Simulation summary

1. O24Re3Sr8Ti5 (P-1, #2): r2SCAN+U ρ_calc 6.42 g/cc, energy above the convex hull of competing phases 14 meV/atom